First-principles data

VMnF₆ (P-1, triclinic) by r2SCAN+U → conduction-band effective mass 12.00 m_0